Computed values

## SnInCdNi<sub>9</sub>N<sub>3</sub> in R3m, rhombohedral
r2SCAN results
shear modulus: 43 GPa
Young's modulus: 117 GPa